Calculated properties

crystal, space group, functional, lowest optical phonon at the zone centre (negative if imaginary) [cm⁻¹]
InGa3AlSb5, "Cm, No. 8", PET-MAD-S 1.6 (machine-learned potential), 29.30